First-principles data

With BEEF-vdW, we obtain for a substitutional Co impurity at the Si site (CoSi) (next to 1 Ge, 2 Si and 1 Sn) in Si$_{4}$Ge$_{3}$Sn [No. 35] (1 in 16) a net spin moment of the cell of 0.999 μB and a largest spin moment on one atom of 0.597 μB.

Calculations on Al substituting for Zn in La2ZnN2 [I4/mmm] (1 in 5) with HSE06 yield a density of states within about 0.4 eV of the Fermi level of 0.195 states/eV per atom.